First-principles data

1. substrate-free HfO2 film with a thickness of 6 cation layers, cut parallel to the (111) plane of the polar Pca21 crystal, polar axis c, with 1 × (OH⁻ added on the positive face and H⁺ added on the negative face), doped with 1 Al for Hf and 1 interstitial H per 45 Å² cell, dopants in the outermost cation layer at the polarization's positive face: PBEsol on r²SCAN+rVV10 geometries (remark: not checked against measurements; sensitive to the arrangement of H) ΔE_vac(doped) − ΔE_vac(undoped) with ΔE_vac taken as positive minus negative polar face 0.09 eV
2. T-phase (P42/nmc) HfO2 (101) film with 6 layers of metal ions and vacuum on both sides, indexed on a 3.6 × 3.6 × 5.2 Å cell, with 2 H2O taken up on each face, doped with 2 Y for Hf and 1 O vacancy per 45 Å² cell, dopants in the second cation layer at the face with the lower vacuum level before doping: LDA on r²SCAN+rVV10 geometries (remark: not checked against measurements; sensitive to the arrangement of H) doping-induced change in the vacuum-level step (face with the higher undoped vacuum level minus face with the lower) 1.10 eV